SCAN+rVV10 predicts that CuGaTeSe (space group Cc) (remark: doubtful: it includes the strain energy of another functional's geometry) has a mixing energy relative to CuGaSe2 and CuGaTe2 in the I-42d structure of 13.16 meV per atom.